DFT results

cubic diindium trioxide, palladium replacing indium (PdIn), charge 0, spin 1/2, on the In site with 6 O at a mean 2.18 Å, about Ci symmetry, nucleus: O with 3 In at 2.11 to 2.18 Å and 1 Pd at 2.27 Å, 2.27 Å from the atom with the most spin, mean of 2 alike
functional: r2SCAN on HSE06 geometries
¹⁷O nuclear quadrupole coupling e²Qq/h: 1.49 MHz
atomic spin population (Voronoi partitioning): 0.141 electrons